## orthorhombic TaZrC2 [Pmmn, no. 59], (010) facet, 6.8 Å thick
r2SCAN+rVV10 results
work function Φ: 3.42 eV

## monoclinic VHf2S4Te2 [C2/m, no. 12], 2D form, 1 ML
HISS results
remark: doubtful: this k-mesh is coarse for a metal
work function Φ: 6.20 eV

## Ta2Mo5 [R-3m], (0001) surface, 12.8 Å film
PBEsol results
work function Φ: 3.97 eV

## orthorhombic Sn2Lu [Cmcm, no. 63], (001) facet, 8.5 Å thick
r²SCAN results
work function Φ: 4.02 eV

## trigonal Sn7Ti10 [P-31m, no. 162], (11-20) facet, 8.1 Å thick
HSE06 results
work function Φ: 4.05 eV

## tetragonal IrSc2Mg [P4/mmm, no. 123], (110) facet, 4.4 Å thick
HSE03 results
work function Φ: 3.42 eV

## AgAl [P4/nmm], (100) surface, 8.6 Å film
r2SCAN+D3(BJ)+SOC results
work function Φ: 4.08 eV

## LaNiCu2 [R3m], (11-20) surface, 4.1 Å film
LDA results
work function Φ: 3.79 eV

## monoclinic Ga2FeY8 [C2/m, no. 12], (110) facet, 4.8 Å thick
HSEsol results
work function Φ: 2.94 eV

## tetragonal Bi2SnGa2 [I4/mmm, no. 139], (101) facet, 7.5 Å thick
PBEsol+D3 results
work function Φ: 4.06 eV

## tetragonal AlCuNi2 [I4/mmm, no. 139], (100) facet, 5.6 Å thick
PBEsol results
work function Φ: 4.74 eV

## SnWS4, substitutional Cr on the Sn site in a sheet, on 1 of 6 sublattice sites
PBEsol results
work function Φ: 5.82 eV

## tetragonal Al4Nb2La [I4/mmm, no. 139], (100) facet, 3.5 Å thick
r2SCAN+SOC results
work function Φ: 4.38 eV

## tetragonal Ti3ZrN4 [I4/mmm, no. 139], (100) facet, 10.8 Å thick
r2SCAN+rVV10 results
work function Φ: 2.57 eV

## orthorhombic Au2RhNb2 [Immm, no. 71], (001) facet, 14.3 Å thick
HSE06 results
work function Φ: 4.91 eV

## rhombohedral GaInAs2 [R-3m, no. 166], (11-20) facet, 7.7 Å thick
r²SCAN results
work function Φ: 4.84 eV